## amorphous In-Ga oxide (In:Ga = 1:2), O atom (bonded to 1 In and 3 Ga; 3.93 Å from the defect) at interstitial H (charge +1; as a hydroxyl; nearest metals Ga at 2.5 Å, Ga at 2.6 Å, In at 2.7 Å, Ga at 2.7 Å and In at 2.9 Å)
r²SCAN results
remark: such values missed their lab check; a learned potential made the glass; includes a lasting rearrangement of the glass
¹⁷O quadrupolar coupling constant C_Q: 3.52 MHz
ηQ: 0.64

## Si(111), with one CH3 on each top Si atom, etch step (*Si)3Si(CH3) + H2O(g) → (*Si)3Si(OH) + CH4(g) (H2O replacing CH3), surface unit cell of 1.15 nm²
HSE06-D3(BJ)//r²SCAN+rVV10 results
remark: not checked against measurements
reactant adsorption energy before reaction (negative means binding): -0.10 eV
ΔEr from isolated reactants to desorbed products: -0.81 eV
energy of the adsorbed product state with respect to the separated reactants: -0.94 eV
desorption energy of the product molecule: 0.13 eV

## vacancy-compensated Er-doped HfO2 (monoclinic, P21/c) with 6.25% Er on cation sites and 1.56% vacancies on O sites, film constrained in plane to the (001) net of the polar phase, biaxially strained by +2%, own lowest-energy orientation, alloy modeled by one Hf30Er2O63 SQS
PBEsol results
remark: not checked against measurements
orientationally averaged static dielectric constant, clamped cell: 17.9
εr,⊥ (static, clamped), long axis and twofold axis in the film's plane: 20.2
average ion-clamped dielectric constant ε∞: 4.86
smallest principal static relative permittivity, strain-clamped: 15.4
intermediate principal clamped static permittivity ε^S: 18.0
highest principal component of the static clamped-strain permittivity: 20.2

## wurtzite AlN (space group P63mc), P on N's site, charge +1, spin 1/2, about C3v symmetry, nucleus: N with 4 Al at 1.85 to 1.91 Å, 3.11 Å from the atom with the most spin, mean of 3 alike
DD-PBE0 on HSE06 geometries results
a_iso(¹⁴N): 6.66 MHz
nitrogen-14 anisotropic hyperfine parameter (A∥ − a)/2: 3.59 MHz
quadrupolar coupling constant CQ for nitrogen-14: -0.23 MHz
local spin population from Voronoi analysis: 0.066 electrons

## gaseous B(NEtMe)3
PBE0-D3(BJ) results
B-N bond distance, center to ligand: 1.437 angstrom
intrinsic atomic orbital (IAO) charge of the central B atom: 0.35 e
QTAIM charge on the central B: 2.24 e

## gas-phase dissociative ionization e⁻ + ScCl2(OiPr) → ScCl(OiPr)⁺ + Cl + 2 e⁻
r²SCAN-D4//ωB97X-D3(BJ) results
remark: not checked against measurements
thermodynamic threshold (T = 0 K): 11.40 eV

## elementary step Zn(C2H5)F* + * → ZnF* + C2H5* on Rh(111)
r²SCAN+rVV10//rev-vdW-DF2 results
remark: this method puts whole depositions too far uphill; the slab's lower magnetic state isn't used
ΔrE for separately adsorbed species: -0.51 eV

## Mo(110), with half a layer of O in threefold hollows (2×1), after adsorbing 7.2 Cl per nm², removal of one surface atom as Mo(g), 1.12 nm² cell
r²SCAN+rVV10 results
remark: not checked against measurements; a rebuilt layer, which a real surface needn't reach; an upper bound
ΔE_removal at the most favorable site found, with any ligands drawn from the surface: 6.25 eV